Simulation summary

At the DFT-PBEsol level, CeNi5 [P6/mmm] (at 12 GPa, started as P6/mmm) (remark: doubtful) shows a highest spin magnetic moment among all atomic sites of 0.207 Bohr magnetons. At the PBE+U level, LiMn2AsO6 [Cmm2] shows a highest spin magnetic moment among all atomic sites of 3.250 Bohr magnetons.